Computed values

## Au1 Pd1 Si2 Sr1 [I-4m2, no. 119]
r²SCAN+SOC results
near-Fermi-level density of states (DOS, window half-width ≈ 0.4 eV): 0.410 states/eV per atom

## Sc3Rh2Ag [P4/mmm], neutral Sc vacancy (13-fold site), 24-atom cell
r²SCAN+SOC results
near-Fermi-level density of states (DOS, window half-width ≈ 0.4 eV): 0.542 states/eV per atom

## Al1 Ga3 N2 P2 [Cm, no. 8]
r²SCAN results
near-Fermi-level density of states (DOS, window half-width ≈ 0.4 eV): 0.063 states/eV per atom

## Ag1 Cu2 Pd3 [P4/mmm, no. 123], neutral Ag vacancy defect, 24-atom cell
HISS results
remark: doubtful
near-Fermi-level density of states (DOS, window half-width ≈ 0.4 eV): 0.310 states/eV per atom

## Al6 Co3 Cu2 Ir3 [Pm, no. 6]
GGA-PBEsol results
near-Fermi-level density of states (DOS, window half-width ≈ 0.4 eV): 0.758 states/eV per atom
spin polarization P close to the Fermi level: -13.24 %
highest spin magnetic moment among all atomic sites: 1.466 Bohr magnetons
mixing enthalpy with respect to R3m Co3CuAl3 and R3m Ir3CuAl3: -3.181 meV per atom

## anti-CdI2-type Ta2C, In atom occupying a Ta lattice site, 1 in 18
BEEF-vdW results
near-Fermi-level density of states (DOS, window half-width ≈ 0.4 eV): 0.311 states/eV per atom

## Mg4 Zn3 [R-3, no. 148], Cu atom occupying a Mg lattice site (next to 8 Mg and 6 Zn), 1 in 16
HSE results
near-Fermi-level density of states (DOS, window half-width ≈ 0.4 eV): 0.261 states/eV per atom

## Al1 Ca3 O1 [Pm-3m, no. 221]
r²SCAN-L results
near-Fermi-level density of states (DOS, window half-width ≈ 0.4 eV): 0.542 states/eV per atom